| Compound | Space group | Functional | Saturation magnetisation μ_0M_s [T] |
|---|---|---|---|
| CePaN2Te | I4mm | DFT-r2SCAN | 0.11 |